{"compound": "Zr5Al6C9", "space_group": "R-3m", "method": "r²SCAN", "net magnetization [μ_B/atom]": 0.00}
{"compound": "CsTa3O6", "space_group": "R-3", "method": "r2SCAN+rVV10", "net magnetization [μ_B/atom]": 0.00}